Calculated properties

r2SCAN + a Boltzmann size-effect model run on Lu2Ni2In (Cmmm, orthorhombic), top surface (111), transport along [10-1], monocrystalline, completely diffuse boundary scattering, cell chosen with a < b (remark: not checked against measurements; its bulk resistivity comes from a calculation that missed its lab check) finished: resistivity at 295 K for a film thickness of 5 nm = 28.2 μΩ-cm, resistivity at 295 K for a film thickness of 10 nm = 19.6 μΩ-cm, resistivity at 295 K for a film thickness of 20 nm = 15.1 μΩ-cm